{"formula": "Rb2TiBr4I2", "sg": "C2/m, monoclinic", "case": "(010) surface, t_film = 11.2 Å", "xc": "AM05", "electron affinity [eV]": 4.46}
{"formula": "Ba4IrCuZn2", "sg": "P-6m2, hexagonal", "case": "neutral Ba vacancy defect (next to 3 Ir and 3 Zn), 32-site supercell", "xc": "optPBE-vdW", "D(E) averaged from about 0.4 eV below to about 0.4 eV above EF [states/eV per atom]": 0.704}